r²SCAN+rVV10 with HSE06 band edges run on K3AlP2 (No. 2), Al vacancy (VAl), site multiplicity 2, Wyckoff letter i, coordinates 0.35, 0.22, 0.57 (remark: further charges may be stable) finished: E(1+/1-) - E_VBM = 0.71 eV, E_CBM - E(1+/1-) = 0.70 eV, E(1-/3-) - E_VBM = 1.36 eV, E_CBM - E(1-/3-) = 0.04 eV